Crystal; System; Method; Remark; Result
reaction B2* → 2 B* on Al-terminated θ-CuAl2(001); -; harmonic transition-state theory on rev-vdW-DF2; "this method missed its lab check on barriers; the saddle has no imaginary mode on a rigid slab; the surface itself rearranges; the barrier may be too low, as DFT didn't follow the whole path"; "log10(k1/s⁻¹), forward step, T = 200 °C 3.4; log10(k1/s⁻¹), forward step, T = 300 °C 5.1; log10(k1/s⁻¹), forward step, T = 400 °C 6.3; log10(k_rev/s⁻¹) at 300 °C, per site at unit coverages 6.3"
NiAl(110)/O-terminated α-quartz SiO2(0001) coincidence interface with Ti substituted on Ni sites; most stable site, one solute atom per 1.74 nm², matched at 15:8 surface cells, rotated by 30°, SiO2 strained by 2.9% and 0.8%; r2SCAN; "an idealized interface, with no sites tried inside the SiO2; the partner has distorted"; "solute-to-nearest-O distance for the Ti solute 2.01 Å; solute-to-nearest-Ni distance for the Ti solute 2.30 Å; solute-to-nearest-Al distance for the Ti solute 2.71 Å; Bader charge of the titanium solute 1.36 e; Hirshfeld magnetic moment of the Ti solute 0.33 Bohr magnetons; Voronoi volume VV of solute Ti 13.2 Å³"
Σ3 (112)[1-10] symmetric tilt CSL boundary in CsCl-type RuAl with Al substituted by Sn; one solute atom per 0.87 nm²; PBEsol; not checked against measurements; Rice-Wang ΔW_sep per solute, most favorable free-surface site on either side of the fracture (< 0 embrittling) -1.35 eV
gaseous SiHMe3; -; PBE0-D3(BJ); -; "Si-H bond length (central atom to ligand) 1.493 Å; Si-C bond length (central atom to ligand) 1.873 Å; intrinsic atomic orbital (IAO) charge of the central Si atom 1.03 e; q(Si) of the central atom from Bader analysis 2.81 e"
wurtzite-structure GaN with 8.33% of its cation sites occupied by In; (0001) film at +2% biaxial strain, one quasi-random Ga44In4N48 cell, single domain; r2SCAN+rVV10; -; "e33^clamped-ion -0.79 C/m²; e33 (internal-strain contribution) 1.88 C/m²; clamped-ion component C33 of the elastic tensor 418 GPa"
W(110) (clean surface); "HfCl4 adsorbed on a full inhibitor layer of 1,2,4-triazole (bound by triazole → C2H3N3*; 2.7 per nm²), less one molecule per cell,, 1.48 nm² cell, gas at 10 Pa"; transition-state theory on r2SCAN+rVV10; "not checked against measurements; with estimated vibrations"; log10 θeq of the intact molecule at 250 °C, neglecting reactions 0.0
α-cristobalite SiO2(101) surface with 4.9 single silanol groups per nm²; Hf atom (bonded to 4 F, and to 2 O of the surface) of intact adsorbed HfF4, coverage 0.61 per nm²; HSE06 ΔSCF on r2SCAN+rVV10 geometries; "not checked against measurements; less sure for a transition metal in a compound"; Hf 4f7/2 CLS relative to Hf coordinated to 4 F in an isolated HfF4 molecule -1.59 eV
surface reaction OSiO* → SiO* + O* on the Al-terminated γ-TiAl(110) surface; -; rev-vdW-DF2; -; "stretched Si-O bond length in the TS geometry (bond breaking) 2.41 Å; rigid-slab imaginary frequency at the first-order saddle point, given as a positive number 143 cm-1; total net Bader charge of the adsorbed species in the TS geometry -3.15 e; change in forward activation energy on including zero-point energy -0.02 eV"
otherwise H-terminated Si(110); gain peak (mostly the Si-H stretch of SiH bonded to three Si) in the infrared difference spectrum (after less before, reacting groups only, field normal to the surface, 20 cm-1 line width) of the step GeH4(g) → GeH3* + H* (at two bonded surface atoms (bare Si and bare Si)), 1.3 nm² cell; r2SCAN+rVV10; the product may have lower forms; harmonic wavenumber 2143 cm-1
reaction Rh(EtCp)(CO)2(g) + 37/2 O3(g) → Rh(s) + 7 CO2(g) + 2 CO(g) + 37/2 O2(g) + 9/2 H2O(g); -; RPBE//rev-vdW-DF2; this method missed its lab check, putting depositions too far uphill; "electronic energy of reaction -63.56 eV; reaction Gibbs energy at 200 °C with all gaseous species at partial pressures of 1 bar -71.92 eV; reaction Gibbs energy at 300 °C with all gaseous species at partial pressures of 1 bar -73.71 eV; reaction Gibbs energy at 400 °C with all gaseous species at partial pressures of 1 bar -75.45 eV"
cubic SiC (3C, F-43m) doped with 4.5×10²⁰ cm⁻³ Ga (0.926% of the Si sites); periodic array of neutral dopants, at the undoped r2SCAN lattice, no spin-orbit coupling; TASK on r2SCAN geometries; not checked against measurements; "energy of the VBM above the Fermi level for the undoped host at the same hole concentration, assuming rigid bands 0.068 eV; rigid-band density of states at the Fermi level of the undoped host at the same hole concentration 9.1e+21 per eV per cm³"
In-Ga-Zn oxide (amorphous, 10:1:1 metal atomic ratio); "O atom (neighbours Ga at 1.87 Å (which has 4 O), In at 2.11 Å (4 O), In at 2.15 Å (5 O); 2.5 Å from the defect) at an O vacancy (charge 0; the missing O was bonded to 3 In; nearest metals In at 1.8 Å, In at 2.3 Å, In at 2.3 Å, In at 3.1 Å and In at 3.6 Å), 1 eV broadening, energy scale calibrated to ZnO's measured peak"; LAK with a full core hole on r2SCAN geometries; "such values missed their lab check; a learned potential made the glass; it may ionize in a larger cell"; "oxygen K-edge XAS onset (0.25 Mb cross-section threshold) 531.39 eV; O K-edge XAS centroid (528–548 eV) 538.32 eV; O K-edge NEXAFS peak position (1st of 3) 534.2 eV; absorption peak position E_peak at the O K edge (peak 2 of 3) 536.8 eV; energy position of peak 3 of 3 in the O K-edge absorption spectrum 545.6 eV"